Simulation summary

crystal, space group, method, result
C12H36Cl3CrO6S6, R-3, r²SCAN+rVV10, d_NN(H–C) 1.09 Å; d_NN(O–S) 1.55 Å; d_NN(Cr–O) 1.98 Å; d_NN(H–Cl) 2.50 Å
Pd₂Pt₈Zr, C2/m, r²SCAN, d_NN(Pd–Pt) 2.76 Å; nearest-neighbour spacing d(Pt–Pt) 2.76 Å; d_NN(Zr–Pt) 2.76 Å
Ce₂F₁₂Na₅, C2/m, r²SCAN+U, d_NN(Ce–F) 2.21 Å; d_NN(Na–F) 2.23 Å
Ga₄LaSc, P6/mmm, r²SCAN, nearest-neighbour spacing d(Ga–Ga) 2.52 Å; d_NN(Sc–Ga) 2.98 Å; d_NN(La–Ga) 3.28 Å
Cl₄Cs₂F₂Pu, C2/m, r²SCAN+rVV10, d_NN(Pu–F) 2.09 Å; d_NN(Pu–Cl) 2.63 Å; d_NN(Cs–F) 3.00 Å
BiCd₂K₃O₆, C2/m, r²SCAN, d_NN(Bi–O) 2.15 Å; d_NN(Cd–O) 2.35 Å; d_NN(K–O) 2.66 Å
Ba₆In₅, Immm, r²SCAN, d_NN(Ba–In) 3.64 Å
BaGaH₄I, C2/m, r²SCAN, d_NN(Ga–H) 1.56 Å; d_NN(Ba–H) 2.56 Å; d_NN(H–I) 3.43 Å
Pt5GaSn, P4/mmm, r²SCAN, d_NN(Pt–Ga) 2.54 Å; d_NN(Pt–Sn) 2.83 Å
cubic lithium bismuthide, -, r²SCAN, d_NN(Li–Bi) 2.90 Å; nearest-neighbour spacing d(Li–Li) 2.90 Å
C₃NTi₄, Pm-3m, r²SCAN, d_NN(Ti–C) 2.15 Å; d_NN(Ti–N) 2.15 Å
AuGe₃Te₄Y₈, R-3m, r²SCAN+rVV10, d_NN(Y–Ge) 2.89 Å; d_NN(Y–Au) 2.95 Å; d_NN(Y–Te) 3.09 Å
Al₅La₁₂Sn, Immm, r²SCAN, nearest-neighbour spacing d(Al–Al) 2.65 Å; d_NN(La–Al) 3.16 Å; d_NN(La–Sn) 3.56 Å
iron monoboride (FeB), Cmcm, r²SCAN, nearest-neighbour spacing d(B–B) 1.78 Å; d_NN(Fe–B) 2.15 Å
Ag₂AlSc, P6₃/mmc, r²SCAN, d_NN(Ag–Al) 2.68 Å; d_NN(Sc–Ag) 2.89 Å
In₂PtY₈, C2/m, r²SCAN, d_NN(Y–Pt) 2.87 Å; d_NN(Y–In) 3.13 Å
Mn₂Ni₃O₂₄P₆Sb, P1, r²SCAN+U, d_NN(P–O) 1.48 Å; d_NN(Ni–O) 1.91 Å; d_NN(Sb–O) 1.91 Å; d_NN(Mn–O) 1.97 Å
CFeRu₂Sc, P4/mmm, r²SCAN, d_NN(Fe–C) 1.91 Å; d_NN(Ru–C) 2.06 Å; d_NN(Sc–Ru) 2.81 Å
BaP₃Pd₃Sr, Immm, r²SCAN, nearest-neighbour spacing d(P–P) 2.24 Å; d_NN(Pd–P) 2.46 Å; d_NN(Sr–Pd) 3.17 Å; d_NN(Ba–P) 3.28 Å
cubic IrNiO₆Sr₂, -, r²SCAN+U, d_NN(Ir–O) 1.92 Å; d_NN(Ni–O) 2.02 Å; d_NN(Sr–O) 2.78 Å
Cs₂F₆Np, P-3m1, r²SCAN, d_NN(Np–F) 2.17 Å; d_NN(Cs–F) 3.05 Å
Ba₂Cu₂Ga, R-3m, r²SCAN+rVV10, d_NN(Cu–Ga) 2.50 Å; d_NN(Ba–Cu) 3.07 Å
Ag₂Rb₂S₂Se₂Zr, C2, r²SCAN+rVV10, d_NN(Zr–S) 2.42 Å; d_NN(Zr–Se) 2.55 Å; d_NN(Ag–S) 2.57 Å; d_NN(Rb–S) 3.47 Å
B₄CrPr, Pbam, r²SCAN, nearest-neighbour spacing d(B–B) 1.72 Å; d_NN(Cr–B) 2.34 Å; d_NN(Pr–B) 2.73 Å
AlLa₃Sn₃, C2/m, r²SCAN, d_NN(Al–Sn) 2.81 Å; nearest-neighbour spacing d(Sn–Sn) 3.06 Å; d_NN(La–Sn) 3.30 Å
MoNbVW, F-43m, r²SCAN, d_NN(Nb–W) 2.73 Å; d_NN(V–Mo) 2.73 Å
Ga₁₆Ir₃La₄, P4/mmm, r²SCAN, d_NN(Ir–Ga) 2.56 Å; nearest-neighbour spacing d(Ga–Ga) 2.62 Å; d_NN(La–Ga) 3.10 Å
Cl₆KPb₂Rb, Amm2, r²SCAN+rVV10, d_NN(Pb–Cl) 2.84 Å; d_NN(K–Cl) 3.25 Å; d_NN(Rb–Cl) 3.36 Å
C₄H₈Br₄O₂Sn, Pbcn, r²SCAN+rVV10, d_NN(H–C) 1.09 Å; d_NN(C–O) 1.45 Å; d_NN(Sn–O) 2.31 Å; d_NN(Sn–Br) 2.53 Å
B₂Co₅Mg₂Mo, P4/mbm, r²SCAN, d_NN(Co–B) 2.03 Å; d_NN(Mo–Co) 2.50 Å; d_NN(Mg–B) 2.56 Å
La₂MgMnO₈Sr₂, Pmm2, r²SCAN+U, d_NN(Mn–O) 1.86 Å; d_NN(Mg–O) 1.98 Å; d_NN(La–O) 2.32 Å; d_NN(Sr–O) 2.38 Å
Sc2ZrIr9, P4/mmm, r²SCAN, nearest-neighbour spacing d(Ir–Ir) 2.77 Å; d_NN(Sc–Ir) 2.77 Å; d_NN(Zr–Ir) 2.78 Å